DFT results

hydroxylated α-cristobalite SiO2(101) (single silanols, 4.9 OH/nm²), band of the Si-O stretch of OH bonded to Si (one mode per cell) at the reacting site after the step La-O-H* + Hf(NMe2)4 → La-O-Hf(NMe2)3* + HNMe2 (earlier: LaCp3 binds at O-H and loses Cp as CpH, then H2O replaces the grafted group's Cp with OH, releasing CpH (twice)), 1.6 nm² per periodic cell by PBEsol (remark: another conformer than in r2SCAN+rVV10; other bonds also changed, which the equation doesn't show; the product may have lower forms) => mean length of the stretching bonds 1.650 Å
hydroxylated α-Al2O3(0001) with a bridging OH density of 15.3 nm⁻², band of the antisymmetric Si-O stretch of O bonded to two Al and Si (mixed with the rock of CH3 bonded to Si; one mode per cell) at the reacting site after the step O-H* + O-SiMe2(NMe2)* → (O)2SiMe2* + HNMe2 (earlier: SiMe2(NMe2)2 binds at O-H and loses NMe2 as HNMe2), 1.4 nm² per periodic cell by rev-vdW-DF2 (remark: the product may have lower forms) => mean length of the stretching bonds 1.679 Å
hydroxylated monoclinic HfO2(-111), with 2.3 terminal OH and 2.3 bridging OH per nm², band of the O-H stretch of OH bonded to Hf (one mode per cell) at the reacting site before the step O-H* + RuCp2 → O-Ru(C5H5)* + CpH, 1.3 nm² cell by rev-vdW-DF2 => mean length of the stretching bonds 0.971 Å
NH2/NH-terminated β-Si3N4(0001) (6.0 NH2 nm⁻², 6.0 NH nm⁻²), band of the antisymmetric Si-N stretch of NH bonded to two Si (one mode per cell) at the reacting site after the step N-H* + Hf(NMe2)4 → N-Hf(NMe2)3* + HNMe2, 1.5 nm² per periodic cell by PBEsol (remark: the product may have lower forms) => mean length of the stretching bonds 1.714 Å
Si(100)-(2×1):H with one H bonded to each Si of every dimer, band of the Hf-N stretch of N bonded to two C and Hf (mixed with the rock of CH3 bonded to C; 3 modes per cell) at the reacting site after the step Si-H* + Hf(NEtMe)4 → Si-Hf(NEtMe)3* + HNEtMe, 1.2 nm² per periodic cell by r2SCAN+rVV10 (remark: the product may have lower forms) => mean length of the stretching bonds 2.007 Å, Cartesian force constant between the bond's two atoms (along the bond) 20.0 eV/Å², share of the named motion in the band 32 %
pristine amorphous InGaZnO4, band of the Al-O stretch of O bonded to Al and three Zn (mixed with the motion of the slab's own bonds; one mode per cell) at the reacting site before the step AlMe2* → AlMe* + Me* (earlier: AlMe3 monomer dissociates at its bond to Me), 1.2 nm² per periodic cell by PBEsol (remark: one small patch, and a learned potential made the glass) => mean length of the stretching bonds 1.873 Å
Ru(0001), with a quarter layer of O in hcp hollows (2×2), band of the Al-C stretch of CH3 bonded to Al and Ru (mixed with the symmetric Ru-O stretch of O bonded to Al and three Ru; Al-C stretch of CH3 bonded to Al; the lower in wavenumber of 2 such; one mode per cell) at the reacting site after the step AlMe3 → AlMe2* + Me*, 1.0 nm² cell by PBEsol (remark: the product may have lower forms) => mean length of the stretching bonds 2.010 Å